Calculations on GeTaN3 (space group I-4m2) with DFT (r2SCAN) yield a formation energy from the elements of -0.56 eV per atom.
With DFT (r2SCAN), we obtain for the (001) surface of NbMoMn4InSn (space group P4/mmm) a surface energy γ of 1.42 J/m2.
Calculations on Be4Ni3Al5O16 (beryllium nickel aluminum oxide) (space group #1) with r2SCAN+U yield a magnetic moment of 0.11 μB per atom.
With r2SCAN+U, we obtain for LiSr6Cu2O9 (space group Immm) a bulk modulus of 101 GPa.
With DFT (r2SCAN), we obtain for NbMn2 Laves phase a largest atom-resolved magnetic moment of 2.98 μ_B, a magnetic polarization J of 0.00 T and a spin polarization ratio at the Fermi energy (absolute value) of 0.00 %.
Calculations on Zn4AsSe2I (space group #121) with r2SCANh yield a formation energy from the elements of -0.66 eV per atom.
Calculations on BaSb2 (barium antimonide) (space group #191) with r2SCAN+rVV10 yield a mass per unit volume of 5.86 g/cm³, a signed distance to the hull of all other phases (positive above) of 119 meV per atom, a cohesive energy of the solid of 3.37 eV per atom and a N(EF) of 0.58 per eV per atom.
Calculations on intermetallic Cs4BaAu6 (space group #167) with DFT (r2SCAN) yield a magnetic moment of 0.00 μB per atom.
Calculations on BTe (space group P-3m1) with r2SCAN+rVV10 yield a volume per atom of 21.1 Å^3/atom.
Calculations on EuNi3N3 (europium nickel nitride) (space group #15) with DFT (r2SCAN) yield a formation energy from the elements of -0.22 eV per atom.
With r2SCAN+rVV10, we obtain for PtSb2S4 (space group P-3m1) a magnetic moment of 0.00 μB per atom.
With r2SCAN+rVV10, we obtain for RuO3 (ruthenium trioxide) (space group #2) a formation energy from the elements of -0.69 eV per atom.
With DFT (r2SCAN), we obtain for intermetallic Fe3Ni2Cu3 (space group #10) a calculated energy band gap of 0.00 eV.
With r2SCAN+rVV10, we obtain for LiBiS2 (space group Pnma) a mass per unit volume of 5.37 g/cm³ and a cohesive energy of the solid of 3.39 eV per atom.
With AFQMC on cohesion (with the RPA's size correction), we obtain for CaMg2Ga2N4 (space group Cm) an E_coh (AFQMC) of 4.19 eV per atom and a proportion of the cohesion energy arising from correlation effects of 46 %.
Experiment gives Cu2MgSnS4 (I-42m) a band gap of 1.6 eV. Calculations on Cu2MgSnS4 (space group Pmn21) with hybrid DFT (HSE06) yield a calculated energy band gap of 1.56 eV.
Calculations on Cu2TaO3 (space group P2) with DFT (r2SCAN) yield a volume per atom of 13.1 Å^3/atom.
Calculations on BaY2SnSe6 (barium yttrium tin selenide) (space group #62) with DFT (r2SCAN) yield a volume per atom of 29.4 Å^3/atom.
Experimentally, Nb2O5 (phase not stated) has a formation enthalpy of -454 kcal/mol, or -2.81 eV/atom (298 K). With DFT (r2SCAN), we obtain for Nb2O5 (niobia) (space group #5) a formation energy from the elements of -2.54 eV per atom.
With r2SCAN+rVV10, we obtain for Co2TeBr2 (space group #119) a magnetic moment of 0.00 μB per atom.
Calculations on the (102) surface of In2GeTe (space group I-42d) with r2SCAN+rVV10 yield a surface energy γ of 0.60 J/m2.
Calculations on Mn7Ge3 (space group I4/mmm) with r2SCAN+rVV10 yield a volume per atom of 13.7 Å^3/atom.
Calculations on Bi2Mg9Te6 (space group C2) with r2SCAN+rVV10 yield a volume per atom of 33.5 Å^3/atom.
Calculations on Cu5Ti5Ta4NbO25 (space group #62) with DFT (r2SCAN) yield a magnetic moment of 0.00 μB per atom.